1. the gas-phase protolysis Ga(NH2)F2 + NH3 → Ga(NH2)2F + HF: PBE0-D3(BJ)//ωB97X-D3(BJ) Δ<sub>r</sub>H(298 K) 40.9 kJ/mol
2. gaseous AlCl2(Me-amd), name: dichloro(N,N'-dimethylacetamidinato)aluminium: binary-encounter-Bethe (BEB) theory on G0W0 levels//ωB97X-D3(BJ) (remark: this method missed its lab check) peak electron-impact total ionization cross section (TICS) 24.4 Å²
3. H loss from adsorbed AlH(CH<sub>3</sub>)<sub>2</sub> to give Al(CH<sub>3</sub>)<sub>2</sub>* and H* on the Al/Rh termination of RhAl(110) in the presence of preadsorbed Rh (15.8 atoms nm⁻²), 1.01 nm² surface supercell: rev-vdW-DF2 d(Al–H) at the transition state for the bond being cleaved 2.44 Å, ν‡ (magnitude of the imaginary frequency, fixed slab) 298 cm^-1, net adsorbate charge at the transition state from Bader analysis 1.00 e, zero-point energy correction to the forward activation energy -0.04 eV
4. TiSi<sub>2</sub> (space group Cmcm, no. 63), Re diffusion via vacancies, on the Ti site, paired with a V_Ti, axes a < c < b: RPBE on r2SCAN geometries (remark: not checked against measurements; an upper bound; activation energies built on it missed their lab check) E<sub>m</sub> along [001] 4.43 eV, upper bound on E<sub>m</sub> for in-plane migration in (010) 5.02 eV, upper bound on the migration barrier for three-dimensional diffusion 6.29 eV, highest transition-state energy among the impurity hops, referenced to the ground-state impurity–vacancy complex 3.77 eV
5. wz-ZnO(10-10) (bare, then O exchanged for 2 F, 6.0/nm²), recoil ejection of ZnF from the surface, collective outward-normal kick to ZnF including bridging ligands, 1 Zn-O, 2 Zn-F and 1 F-Zn surface bonds, Zn 0.75 Å below the highest atom, 1.34 nm² cell, 0 K: r2SCAN meta-GGA (remark: not checked against measurements) energy to remove a neutral ZnF fragment to infinity without any relaxation 8.42 eV
6. MoPt2-type WPt<sub>2</sub>: LAK (remark: not checked against measurements) G/A (ballistic) across (001) 0.489 ×10¹⁵ S/m², G/A (ballistic) across (100) 1.19 ×10¹⁵ S/m², G/A (ballistic) across (010) 0.729 ×10¹⁵ S/m², G/A (ballistic) across (110) 1.04 ×10¹⁵ S/m², G/A (ballistic) across (101) 1.14 ×10¹⁵ S/m², G/A (ballistic) across (011) 0.689 ×10¹⁵ S/m²
7. (2×2) phase of fcc-site O on Ir(111) at 1/4 ML coverage, Si atom (bonded to 3 H and N) of intact adsorbed SiH3(NEt2), surface concentration Γ = 0.98 nm⁻²: RPBE ΔSCF on r2SCAN+rVV10 geometries (remark: not checked against measurements; at best metastable, as a reacted form is lower) core-level Si 2p3/2 binding-energy shift (relative to Si bonded to 3 H and N in gaseous SiH3(NEt2), after adding the adsorbate-free surface's work function) -0.25 eV
8. InGaZnO4, recoiling O atom, layered, Ga/Zn-ordered structure, axes b < a < c, bonded to 1 Ga and 3 In, 182-atom cell at 0 K, kicked along [-0.93 1 -0.13], 51° from pointing at a bonded neighbour, on a line that passes 0.7 Å from the O atom 3.3 Å ahead, one trajectory after a recoil of 20.6 eV: r2SCAN meta-GGA (remark: not checked against measurements) excess energy of the relaxed damaged cell over the undamaged cell 5.91 eV